Computed values

1. monoclinic VZr₅C₆ in #12: BEEF-vdW (remark: doubtful: it includes the strain energy of another functional's geometry) heat of formation -0.77 eV per atom
2. rhombohedral Mg₇SnO₈ in #166: r²SCAN heat of formation -2.70 eV per atom